{"formula": "B1-molybdenum mononitride", "sg": "Fm-3m", "xc": "TPSS", "near-Fermi-level density of states (DOS, window half-width ≈ 0.2 eV) [states/eV per atom]": 0.854, "average electron speed at the Fermi level [10⁵ m/s]": 5.891, "energy relative to the P63mc phase [meV per atom]": 396.9}